When the ligand transfer F* + TiCl4 → Cl* + TiFCl3, which hands Cl to a top Ga atom (originally bonded to 3 F and 2 O; already with 2 Cl in place of as many F) on fluorinated (010)-oriented beta-phase Ga2O3, fluorine areal density 11.6×10¹⁴ cm⁻² (A = 1.37 nm² per surface cell) is calculated with rev-vdW-DF2//r2SCAN+rVV10 (remark: not checked against measurements; the surface is metastable, as it has a lower form), the energy of the most strongly bound state found (relative to the separated reactants) is -1.50 eV.

We ran HSE06-D3(BJ)//r2SCAN+rVV10 on the ligand transfer F* + HCOOH → HCOO* + HF, which hands HCOO to a top Al atom (originally bonded to 2 O and 2 F) on amorphous Al2O3 with 7.2 F per nm² (1.11 nm² cell) (remark: not checked against measurements; one patch of a glass that a learned potential made; the surface is metastable, as it has a lower form) and found that its energy of the most strongly bound state found (relative to the separated reactants) is -1.20 eV.